cubic FeN (F-43m), double counting: following, kelvin: 600
functional: PBEsol+DMFT at 600 K, paramagnetic
paramagnet's gap by DMFT: 0.8 eV
paramagnet's largest lasting local moment along one axis by DMFT: 4.2 μB
largest instantaneous local moment along one axis by DMFT: 4.23 μB

TlCrGeS4 (P2/m), double counting: following, kelvin: 600
functional: PBEsol+DMFT at 600 K, paramagnetic
paramagnet's gap by DMFT: 0.7 eV
paramagnet's largest lasting local moment along one axis by DMFT: 3.1 μB
largest instantaneous local moment along one axis by DMFT: 3.29 μB